Computed values

Si-doped AlAs (F-43m, 3.4×10²⁰ cm⁻³, 1.56% of Al sites substituted), neutral dopants in a periodic supercell, undoped r2SCAN lattice parameters, without SOC; HSE06 on r2SCAN geometries (remark: this method missed its lab check); E_F − E_V 2.264 eV; optical effective mass of electrons m*_opt 0.376 m0; bare plasma energy 1.12 eV
In2O3 (Ia-3) with Si on 1.56% of the In sites (4.8×10²⁰ cm⁻³), periodic array of neutral dopants, site beside 6 O, at the undoped r2SCAN lattice, site symmetry -3, no spin-orbit coupling; DFT (r2SCAN) (remark: the same calculation in HSE06 missed its lab check; another form is close in energy, and other methods may prefer it); E_F − E_V 2.447 eV; energy upshift ΔE of the fundamental absorption edge 0.809 eV; optical effective mass of electrons m*_opt 0.330 m0; bare plasma energy 1.41 eV
In2O3 (Ia-3) with Ce on 6.25% of the In sites (1.9×10²¹ cm⁻³), periodic array of neutral dopants, site beside 6 O, at the undoped r2SCAN lattice, site symmetry 2, no spin-orbit coupling; TASK on r2SCAN geometries (remark: the same calculation in HSE06 missed its lab check; another form is close in energy, and other methods may prefer it; dopant states pin the Fermi level, so the carrier count is an estimate); E_F − E_V 3.740 eV; energy upshift ΔE of the fundamental absorption edge 1.089 eV; optical effective mass of electrons m*_opt 0.384 m0; bare plasma energy 1.48 eV
cubic ZnS (F-43m) doped with Al on 1.56% of the Zn sites (4.0×10²⁰ cm⁻³), neutral dopants in a periodic supercell, undoped r2SCAN lattice parameters, without SOC; DFT (r2SCAN) (remark: the same calculation in HSE06 missed its lab check); E_F − E_V 3.419 eV; energy upshift ΔE of the fundamental absorption edge 0.777 eV; optical effective mass of electrons m*_opt 0.361 m0; bare plasma energy 1.23 eV
Se-doped BP (F-43m, 6.7×10²⁰ cm⁻³, 1.56% of P sites substituted), neutral dopants in a periodic supercell, undoped r2SCAN lattice parameters, without SOC; HSE06 on r2SCAN geometries (remark: this method missed its lab check); E_F − E_V 2.120 eV; optical effective mass of electrons m*_opt 0.377 m0; bare plasma energy 1.56 eV
Zn2SnO4 (P4122) with Ta on 12.5% of the Sn sites (1.5×10²¹ cm⁻³), periodic array of neutral dopants, at the undoped r2SCAN lattice, no spin-orbit coupling; HSE06 on r2SCAN geometries (remark: this method missed its lab check); E_F − E_V 4.575 eV; energy upshift ΔE of the fundamental absorption edge 1.348 eV; optical effective mass of electrons m*_opt 0.479 m0; bare plasma energy 2.11 eV
Ta-substituted In2O3 (Ia-3, 1.56% of In atoms replaced, dopant density 4.8×10²⁰ cm⁻³), periodic neutral impurity centers of point group 2, first coordination shell of 6 O, pristine r2SCAN lattice vectors, non-SOC calculation; TASK on r2SCAN geometries (remark: the same calculation in HSE06 missed its lab check; another form is close in energy, and other methods may prefer it); E_F − E_V 3.752 eV; energy upshift ΔE of the fundamental absorption edge 1.103 eV; optical effective mass of electrons m*_opt 0.401 m0; bare plasma energy 1.81 eV
GaN (P63mc) with Cl on 2.78% of the N sites (1.2×10²¹ cm⁻³), periodic array of neutral dopants, at the undoped r2SCAN lattice, no spin-orbit coupling; HSE06 on r2SCAN geometries (remark: this method missed its lab check; the Fermi level is uncertain); E_F − E_V 4.812 eV; energy upshift ΔE of the fundamental absorption edge 1.927 eV